DFT results

La6PtSe3S2 in C2/m
functional: r2SCAN+rVV10
closest La–Pt contact distance: 2.90 Å
closest La–S contact distance: 2.93 Å
closest La–Se contact distance: 3.03 Å

Rb2CoI5 in I4mm
functional: r2SCAN+U+rVV10
closest Co–I contact distance: 2.68 Å
closest Rb–I contact distance: 3.81 Å

Ti5Pd4Pt in P4/mmm
functional: r2SCAN meta-GGA
closest Ti–Pd contact distance: 2.77 Å
closest Ti–Pt contact distance: 2.77 Å

Ti4NbIr5 in P4/mmm
functional: r2SCAN meta-GGA
closest Ti–Ir contact distance: 2.63 Å
closest Nb–Ir contact distance: 2.86 Å